We ran a mean-field microkinetic model on RPBE//rev-vdW-DF2 (worse than guessing on published processes) on thermal ALD of Rh on Rh(111) from Rh(cod)Cp, then O2, then CH3OH (doses: 10 Pa for 2 s then 100 Pa for 10 s then 100 Pa for 10 s, with 5 s purges, cod: 1,5-cyclooctadiene) (remark: this model missed its lab check; the model has no sink for the precursor's carbon, so any that stays limits growth; no growth of Rh, with solid RhO2 favoured; that may be false, as this functional puts deposition too far uphill) and found that its net Rh growth per cycle (100 °C) is 0.00 atoms/nm², its net Rh growth per cycle (200 °C) is 0.00 atoms/nm² and its net Rh growth per cycle (300 °C) is 0.00 atoms/nm².